First-principles data

Formula & Space group & System & Theory & Remark & Overall reaction energy, normalized per atom removed [eV] \\
\hline
fluorinated rutile SnO$_2$(110) (9.3 F/nm²) & - & reaction Sn* + 4 F* + CH4(g) → Sn vacancy + SnF3(CH3)(g) + HF(g) at a top Sn atom (originally bonded to 5 O and 1 F), in-plane supercell area: 1.29 nm2 & rev-vdW-DF2//r²SCAN+rVV10 & r2SCAN+rVV10 missed its lab check on which materials etch; sensitive to the slab's thickness & 4.90 \\
α-AlF$_3$(11$\bar{2}$0) slab & - & reaction Al* + 3 F* + 2 H(Me2amd)(g) → Al vacancy + AlF(Me2amd)2(g) + 2 HF(g) (Me2amd = N,N'-dimethylacetamidinate) at a top Al atom (originally bonded to 5 F), in-plane supercell area: 1.39 nm2 & r²SCAN+rVV10 & this method missed its lab check on which materials etch & 4.48 \\
CuCl$_2$ (bulk) & C2/m & etch reaction CuCl2(s) + 2 N2H4(g) → CuCl2(N2H4)2(g) & RPBE//r²SCAN+rVV10 & only r2SCAN+rVV10 has a lab check's verdict & -1.09 \\
fluorinated (10$\bar{1}$0)-oriented wurtzite ZnO, fluorine areal density 11.9×10¹⁴ cm⁻² & - & reaction Zn* + 2 F* + 2 H2(g) → Zn vacancy + ZnH2(g) + 2 HF(g) at a top Zn atom (originally bonded to 4 F and 1 O), in-plane supercell area: 1.34 nm2 & HSE06-D3(BJ)//r²SCAN+rVV10 & r2SCAN+rVV10 missed its lab check on which materials etch; the surface is metastable, as it has a lower form & 3.38 \\
MgF2(110) & - & reaction Mg* + 2 F* + SiH4(g) → Mg vacancy + MgHF(g) + SiH3F(g) at a top Mg atom (originally bonded to 5 F), 1.58 nm² cell & HSE06-D3(BJ)//r²SCAN+rVV10 & r2SCAN+rVV10 missed its lab check on which materials etch & 6.46 \\
HfF$_4$(100) with an extra HfF$_4$ formula unit & - & reaction Hf* + 4 F* + 3 SiCl4(g) → HfFCl3(g) + 3 SiFCl3(g) at the added Hf atom (originally bonded to 6 F), in-plane supercell area: 1.52 nm2 & RPBE//r²SCAN+rVV10 & r2SCAN+rVV10 missed its lab check on which materials etch & -0.85 \\
β-ZrF$_4$(100) with one added ZrF$_4$ unit & - & reaction Zr* + 4 F* + TMEDA(g) → ZrF4(TMEDA)(g) (TMEDA = tetramethylethylenediamine) at the added Zr atom (originally bonded to 6 F), in-plane supercell area: 1.54 nm2 & ωB97M-V//r²SCAN+rVV10 & not checked against measurements & -0.03 \\
amorphous HfF4 & - & reaction Hf* + 4 F* + CO(g) → Hf vacancy + HfF4(CO)(g) at a top Hf atom (originally bonded to 6 F), 1.39 nm² cell & HSE06-D3(BJ)//r²SCAN+rVV10 & not checked against measurements; one site of one small amorphous model & 2.41 \\
GaF$_3$(01$\bar{1}$2) surface at a six-coordinate site & - & reaction Ga* + 3 F* + Sn(acac)2(g) → Ga vacancy + GaF2(acac)(g) + SnF(acac)(g) at a top Ga atom (originally bonded to 6 F), in-plane supercell area: 2.01 nm2 & ωB97M-V//r²SCAN+rVV10 & r2SCAN+rVV10 missed its lab check on which materials etch & 3.13 \\
LaF$_3$(0001) & - & reaction La* + 3 F* + iPrOH(g) → La vacancy + LaF2(OiPr)(g) + HF(g) at a top La atom (originally bonded to 9 F), in-plane supercell area: 1.33 nm2 & RPBE//r²SCAN+rVV10 & r2SCAN+rVV10 missed its lab check on which materials etch & 3.72 \\
fluorinated β-Ga2O3(010), with 11.6 F per nm² & - & reaction Ga* + 3 F* + 2 CO(g) → Ga vacancy + GaF3(CO)2(g) at a top Ga atom (originally bonded to 3 F and 2 O), 1.37 nm² cell & ωB97M-V//r²SCAN+rVV10 & not checked against measurements; the surface is metastable, as it has a lower form & 4.07 \\
chlorinated m-HfO$_2$($\bar{1}$11) with 9.2 Cl/nm² & - & reaction Hf* + 4 Cl* + 3 Hhfac(g) → Hf vacancy + HfCl(hfac)3(g) + 3 HCl(g) at a top Hf atom (originally bonded to 4 O and 3 Cl), in-plane supercell area: 1.31 nm2 & ωB97M-V//r²SCAN+rVV10 & r2SCAN+rVV10 missed its lab check on which materials etch; includes the strain of a crowded layer; may include a rearrangement of the surface & 0.53 \\
bulk ScF3 & Pm-3m & etch reaction ScF3(s) + 2 CH4(g) → ScF(CH3)2(g) + 2 HF(g) & HSE06-D3(BJ)//r²SCAN+rVV10 & only r2SCAN+rVV10 has a lab check's verdict & 8.83 \\
fluorinated monoclinic HfO2(-111), with 18.3 F per nm² & - & reaction Hf* + 4 F* + 2 H(Me2amd)(g) → Hf vacancy + HfF2(Me2amd)2(g) + 2 HF(g) (Me2amd = N,N'-dimethylacetamidinate) at a top Hf atom (originally bonded to already come out onto the surface, 6.3 Å from its site, and has 6 F), in a rebuilt form of the surface, 1.31 nm² cell & RPBE//r²SCAN+rVV10 & r2SCAN+rVV10 missed its lab check on which materials etch; the surface has many rebuilt forms, and lower ones may exist; the surface is metastable, as it has a lower form & 2.26 \\
fluorinated α-Al2O3(0001), with 15.3 F per nm² & - & reaction Al* + 3 F* + Ga(NMe2)3(g) → Al vacancy + AlF2(NMe2)(g) + GaF(NMe2)2(g) at a top Al atom (originally bonded to 3 O and 3 F), 1.37 nm² cell & HSE06-D3(BJ)//r²SCAN+rVV10 & r2SCAN+rVV10 missed its lab check on which materials etch & 4.75 \\
SnF$_4$ (bulk) & I4/mmm & etch reaction SnF4(s) + 2 pyridine(g) → SnF4(py)2(g) (py = pyridine) & ωB97M-V//r²SCAN+rVV10 & only r2SCAN+rVV10 has a lab check's verdict & -0.66 \\
NiCl$_2$(10$\bar{1}$4) & - & reaction Ni* + 2 Cl* + PMe3(g) → Ni vacancy + NiCl2(PMe3)(g) at a top Ni atom (originally bonded to 5 Cl), in-plane supercell area: 1.44 nm2 & HSE06-D3(BJ)//r²SCAN+rVV10 & not checked against measurements; a structure isn't fully relaxed; another spin state is close in energy & 1.89 \\
bulk PbF2 & Fm-3m & etch reaction PbF2(s) + CH3OH(g) → PbF(OCH3)(g) + HF(g) & rev-vdW-DF2//r²SCAN+rVV10 & only r2SCAN+rVV10 has a lab check's verdict & 2.68 \\
amorphous-phase HfOF$_2$ & - & reaction Hf* + 4 F* + 2 SiCl4(g) → Hf vacancy + HfF2Cl2(g) + 2 SiFCl3(g) at a top Hf atom (originally bonded to 6 F), in-plane supercell area: 1.39 nm2 & HSE06-D3(BJ)//r²SCAN+rVV10 & r2SCAN+rVV10 missed its lab check on which materials etch; one site of one small amorphous model & 1.92 \\
YF3(010) & - & reaction Y* + 3 F* + SiH4(g) → Y vacancy + YHF2(g) + SiH3F(g) at a top Y atom (originally bonded to 8 F), 1.66 nm² cell & RPBE//r²SCAN+rVV10 & r2SCAN+rVV10 missed its lab check on which materials etch & 4.82 \\
bare (111) facet of Cu$_2$O & - & reaction Cu* + Hacac(g) → Cu vacancy holding 1 H + Cu(acac)(g) at a top Cu atom (originally bonded to 1 O), in-plane supercell area: 1.24 nm2 & RPBE//r²SCAN+rVV10 & r2SCAN+rVV10 missed its lab check on which materials etch; its electronic state is in doubt & 1.08 \\
ZnF$_2$(110) & - & reaction Zn* + 2 F* + 2 SiI4(g) → Zn vacancy + ZnI2(g) + 2 SiFI3(g) at a top Zn atom (originally bonded to 5 F), in-plane supercell area: 1.65 nm2 & ωB97M-V//r²SCAN+rVV10 & r2SCAN+rVV10 missed its lab check on which materials etch & 0.82 \\
CoCl$_2$(10$\bar{1}$4) & - & reaction Co* + 2 Cl* + 2 H(Me2amd)(g) → Co vacancy + Co(Me2amd)2(g) + 2 HCl(g) (Me2amd = N,N'-dimethylacetamidinate) at a top Co atom (originally bonded to 5 Cl), in-plane supercell area: 1.49 nm2 & rev-vdW-DF2//r²SCAN+rVV10 & r2SCAN+rVV10 missed its lab check on which materials etch; another spin state is close in energy; its electronic state is in doubt & 2.20 \\